Simulation summary

Q: What does r²SCAN give for interstitial H near the interface of nitrided SiO2 on 4H-SiC(11-20) (5.5 Å from interface 1 in a-SiO2, bonded to 1 O for q = +1 and to 1 Si for q = -1) (remark: one site in one model; a metastable level in HSE06; its depth differs with its charge; the same calculation in HSE06 missed its lab check)?
A: The +1/0 CTL referenced to the 4H-SiC VBM is 2.07 eV and the 0/-1 CTL referenced to the 4H-SiC VBM is 0.81 eV.